Computed values

According to AM05, ScGaAl2N4 [P-42m] (-4.5% uniaxial strain along [001]) has a mean atomic volume of 11.6 Å^3/atom.
At the DFT (PBEsol) level, zinc-blende HgTe (+3% strain applied along the [111] axis) shows a min. optical phonon freq. at Γ (imag. as negative) of 103.5 1/cm, a phonon thermal conductivity κ_ph in the plane normal to c at 300 K of 2.037 W/mK and a κ_L along the c axis at 300 K of 2.203 W/mK. In experiments on HgTe (F-43m), the thermal conductivity is 2 W/(m K) (298 K, undoped). In experiments on unstrained HgTe (zincblende, F-43m), the thermal conductivity is 2.1 W/(m K) (polycrystal, 293 K, lattice part).
At the DFT (r2SCAN) level, Ru3Al2Si [P4/mmm, no. 123] (with the lattice vectors of Co3Al2Si) shows an average nearest-neighbour interatomic distance of 2.412 Å and a mean first-shell distance ⟨R⟩ for the Ru site of 2.551 Å.
At the DFT (PBEsol) level, Be4SO3 [Amm2, no. 38] (ε_biax = +2% in the (001) plane, all other strains zero) shows a static ε_r of 9.7.